* ordered Ga0.4Al0.6P0.2Sb0.8 (R3m, No. 160), [0001], [11-20] shear strain component = +4.5%: PBEsol strain energy per atom 4.803 meV/atom, stress in shear 1.265 GPa